DFT results

Crystal, Method, Shortest distance across [Å], Interface dipole [eV]
ZnSiO3(100) with a FePt(101) overlayer, r²SCAN+rVV10, 2.01, 1.04
AlF3(01-12) with a cubic NbN(100) overlayer, r²SCAN+rVV10, 2.17, -2.21
In4Te3(010) with a CoGa3(001) overlayer, r²SCAN+rVV10, 2.56, 0.35
Pm-3m Sc3InN(111) on R-3m Ge4As2Te7(0001), r²SCAN+rVV10, 2.76, -0.25